DFT results

According to r2SCAN, KBaRhH6 (F-43m) has a B/G ratio of 1.88, a compressional wave velocity of 3.88 km s⁻¹, a v$_{t}$ of 2.16 km s⁻¹, a mean acoustic wave velocity of 2.41 km s⁻¹, a Debye temperature θ$_{D}$ of 296 K and an amorphous limit of the lattice thermal conductivity of 0.78 W/(m K).
At the r2SCAN level, Ba2Al3Si2 (C2/m) (remark: metallic, and in good metals electrons carry most of the heat) shows a B/G ratio of 1.56, a compressional wave velocity of 4.88 km s⁻¹, a v$_{t}$ of 2.87 km s⁻¹, a mean acoustic wave velocity of 3.18 km s⁻¹, a Debye temperature θ$_{D}$ of 317 K and an amorphous limit of the lattice thermal conductivity of 0.66 W/(m K).